CsTlCaO3 (Cmcm) by DD-r²SCANH with spin-orbit coupling => E_g^dir − E_g (DD-r2SCANH) 0.01 eV
MgBe2Te3 (Imm2) by DD-r²SCANH with spin-orbit coupling => E_g^dir − E_g (DD-r2SCANH) 0.42 eV